gas-phase dissociation InMe2(NiPr2) → InMe(NiPr2) + CH3 by B2GP-PLYP-D3(BJ)//ωB97X-D3(BJ) (remark: not checked against measurements) => bond dissociation energy at 0 K 2.65 eV
Mo(C6H6)2 adsorbed on Mo(321) by optB88-vdW//rev-vdW-DF2 (remark: the same calculation in rev-vdW-DF2 missed its lab check) => adsorption energy (negative if bound) -4.57 eV, formation energy (against Mo(s), CH4(g) and H2(g)) 9.59 eV
alpha-quartz SiO₂, N on the O site neighboring C on the Si site, charge -1, C1 symmetry, local vibrational mode: the highest of 4, shared by the defect's C and N by DFT (r2SCAN) (remark: its lab check passed, but had no case like this; the structure may be metastable in r2SCAN) => isotope shift of the harmonic wavenumber (¹⁵N in place of ¹⁴N at the defect's N) -28.5 cm-1, isotope shift of the harmonic wavenumber (¹³C in place of ¹²C at the defect's C) -15.9 cm-1
one F atom replacing one O atom in amorphous In-Ga-Zn oxide (In:Ga:Zn atomic ratio 3:2:1), original O coordination: 1 Ga at 1.88 Å, 1 Zn at 1.98 Å, 2 In at 2.36 and 2.58 Å, electron chemical potential at the CBM, referred to half a molecule each of F₂ and O₂ by DFT (r2SCAN) (remark: a learned potential made the glass; not checked against measurements; one site in one model) => formation energy (charge +1) -0.92 eV
bare Pnma-NiSi(010) (shortest cell edge along b), Cl atom (bonded to Si of the surface) of reacted SiHCl3 (split into Cl2HSi (on Ni and Si) and Cl (on Si)), 0.89 nm⁻² coverage by r2SCAN ΔSCF on r2SCAN+rVV10 geometries (remark: not checked against measurements; the thin slab distorts; the surface is metastable, as it has a lower form; other products may be lower) => core-level Cl 2p3/2 binding-energy shift (relative to Cl bonded to Si in gaseous SiHCl3, after adding the adsorbate-free surface's work function) -3.16 eV, initial-state part of the Cl 2p3/2 shift (relative to Cl bonded to Si in gaseous SiHCl3, after adding the adsorbate-free surface's work function) -0.40 eV, final-state (screening) part of the Cl 2p3/2 shift (relative to Cl bonded to Si in gaseous SiHCl3, after adding the adsorbate-free surface's work function) -2.76 eV
HfO₂:Fe (Pca2₁, 12.5% cation-site substitution, 3.12% of O sites vacant for charge balance), cell and ions relaxed to zero stress, single Hf₂₈Fe₄O₆₂ SQS cell by hybrid DFT (HSE06) (remark: not checked against measurements) => mean optical permittivity 4.46
rutile (TiO₂), Ag on the Ti site, total magnetic moment 1 μB for q = 0 and 0 μB for q = -1, metastable configuration at q = 0 by DD-r2SCAN (remark: the spin is unsure; depends on the cell's size; such barriers missed their lab check, and real ones can be far lower) => Marcus capture barrier (electron capture at charge 0) 1.02 eV
electron-impact ion-pair formation from gas-phase MoI₄ giving MoI₃⁺ and I⁻ by CCSD(T)//ωB97X-D3(BJ) (remark: not checked against measurements) => thermochemical threshold energy at 0 K 7.45 eV
a-InGaZnO (In:Ga:Zn = 4:1:1), In atom (with a share of the trapped electrons; neighbours O at 2.15, 2.21, 2.24 and 2.35 Å; nearest metal Ga at 2.71 Å; 4.44 Å from the defect) at an O vacancy holding one H (charge -1; as H on metal; the missing O was bonded to 2 In and 2 Ga; nearest metals Ga at 1.8 Å, Ga at 2.2 Å, In at 2.3 Å, In at 2.3 Å and Ga at 3.4 Å) by HSE06 on r2SCAN geometries (remark: such values missed their lab check, which had only other elements; a learned potential made the glass; the structure isn't a minimum in HSE06; it may ionize in a larger cell; metals trap two of the electrons, and in HSE06 such forms are almost never as stable as charge +1) => quadrupole coupling C_Q of ¹¹⁵In -249 MHz, field-gradient asymmetry η 0.60
wurtzite GaN with Sc on 25% of the cation sites, with the dopants confined to every second basal plane, stress-free, Ga36Sc12N48 cell by r2SCAN+rVV10 => mean Born effective charge of Ga (perpendicular to c) 2.70 e, mean Born effective charge of Ga (along c) 2.78 e, mean Born effective charge of Sc (perpendicular to c) 3.09 e, mean Born effective charge of Sc (along c) 3.21 e, mean Born effective charge of N (perpendicular to c) -2.80 e, mean Born effective charge of N (along c) -2.89 e
reactant complex (RC) for the insertion reaction TiF₄ + SiCl₂ → Ti(SiCl₂F)F₃ in the gas phase, multiplicity = 1 by ωB97M-V//ωB97X-D3(BJ) (remark: not checked against measurements) => enthalpy at 298 K relative to the separated reactants -38.9 kJ/mol
near-interface oxygen vacancy in a-Al₂O₃/a-InGaZnO₄, d = 1.6 Å from interface 2 into a-InGaZnO₄, first shell 2 In / 2 Zn, EF = EV (a-InGaZnO₄), μ ref. O₂ molecule by DFT (r2SCAN) (remark: one site in one model; includes a wider rearrangement of the stack; not converged with the cell's size; a lower structure may be missing; not checked against measurements) => formation energy (charge +2) 0.08 eV